Simulation summary

When the ALD surface step H$_2$* + Cl* → HCl* + H* on Rh(111) with 4.0 nm⁻² of preadsorbed Cl (1.01 nm² cell) is calculated with harmonic transition-state theory on rev-vdW-DF2 (remark: this method missed its lab check on clean surfaces' barriers; a stray imaginary mode, so a lower structure may lie near; DFT didn't follow the whole path), the log10 of the forward rate coefficient in s⁻¹ per surface site at 200 °C, for unit coverages of the reactants is 6.3, the log10 of the forward rate coefficient in s⁻¹ per surface site at 300 °C, for unit coverages of the reactants is 7.7 and the log10 of the forward rate coefficient in s⁻¹ per surface site at 400 °C, for unit coverages of the reactants is 8.6.
We ran harmonic transition-state theory on rev-vdW-DF2 on Ru(c-C(CHCH$_3$)CHCHCHCHCH)(CH$_2$CHCHCH$_2$)* → Ru(CH$_2$CHCHCH$_2$)* + c-C(CHCH$_3$)CHCHCHCHCH* on Ru(10-11) (remark: this method missed its lab check on barriers; a bond is so stretched that an adsorbate may be little more than its pieces; no saddle, and the path may rise further) and found that its log10 k$_{fwd}$ (s⁻¹) at 200 °C is 11.5, its log10 k$_{fwd}$ (s⁻¹) at 300 °C is 11.8 and its log10 k$_{fwd}$ (s⁻¹) at 400 °C is 11.9.
When scission of surface-bound Al(CH$_3$)Cl into surface-bound AlCl and CH$_3$ on the Al/Co termination of CoAl(110) is calculated with harmonic transition-state theory on optB88-vdW//rev-vdW-DF2 (remark: the same calculation in rev-vdW-DF2 missed its lab check on barriers), the log10 k$_{fwd}$ (s⁻¹) at 200 °C is 7.7, the log10 k$_{fwd}$ (s⁻¹) at 300 °C is 8.4, the log10 k$_{fwd}$ (s⁻¹) at 400 °C is 8.8 and the log10 of the reverse rate constant in s⁻¹ at 300 °C, per site at unit coverages is 7.7.
We ran harmonic transition-state theory on r2SCAN+rVV10//rev-vdW-DF2 on the step c-[CH$_2$CH$_2$CH$_2$CHCHCH](ad) → chd(ad) + H(ad) on the (111) facet of Cu (chd: 1,3-cyclohexadiene) (remark: the same calculation in rev-vdW-DF2 missed its lab check on barriers) and found that its log10 k$_{fwd}$ (s⁻¹) at 200 °C is 5.9, its log10 k$_{fwd}$ (s⁻¹) at 300 °C is 7.2, its log10 k$_{fwd}$ (s⁻¹) at 400 °C is 8.2 and its log10 of the reverse rate constant in s⁻¹ at 300 °C, per site at unit coverages is 7.8.
When the reaction SiF4* → SiF3* + F* on Ni-terminated δ-Ni2Si(100) (axes b < a < c) is calculated with harmonic transition-state theory on RPBE//rev-vdW-DF2 (remark: the reactant is unbound in this method, so this means little), the log10 k$_{fwd}$ (s⁻¹) at 200 °C is 0.2, the log10 k$_{fwd}$ (s⁻¹) at 300 °C is 2.2 and the log10 k$_{fwd}$ (s⁻¹) at 400 °C is 3.6.
We ran harmonic transition-state theory on RPBE//rev-vdW-DF2 on the elementary step CH$_3$F* + * → CH$_3$* + F* on Mo(111) and found that its log10 k$_{fwd}$ (s⁻¹) at 200 °C is 3.0, its log10 k$_{fwd}$ (s⁻¹) at 300 °C is 4.5, its log10 k$_{fwd}$ (s⁻¹) at 400 °C is 5.6, its log10 of the reverse rate constant in s⁻¹ at 300 °C, per site at unit coverages is -13.1 and its log10 of the reactive sticking coefficient at 300 °C is -10.0.
We ran harmonic transition-state theory on rev-vdW-DF2 on the reaction NO* → N* + O* on Si-terminated IrSi(011) (axes b < a < c) (remark: this method missed its lab check on barriers) and found that its log10 k$_{fwd}$ (s⁻¹) at 200 °C is 8.9, its log10 k$_{fwd}$ (s⁻¹) at 300 °C is 9.7, its log10 k$_{fwd}$ (s⁻¹) at 400 °C is 10.2 and its log10 of the reverse rate constant in s⁻¹ at 300 °C, per site at unit coverages is 1.7.
When the reaction C2H2* → 2 CH* on Ir(111) precovered with 7.8 CH per nm² (1.03 nm² cell) is calculated with harmonic transition-state theory on r2SCAN+rVV10//rev-vdW-DF2 (remark: the same calculation in rev-vdW-DF2 missed its lab check on clean surfaces' barriers; the barrier may be too high, as the path starts above the reactants' lowest state), the log10 k$_{fwd}$ (s⁻¹) at 200 °C is 0.7, the log10 k$_{fwd}$ (s⁻¹) at 300 °C is 2.8, the log10 k$_{fwd}$ (s⁻¹) at 400 °C is 4.4 and the log10 of the reverse rate constant in s⁻¹ at 300 °C, per site at unit coverages is 1.1.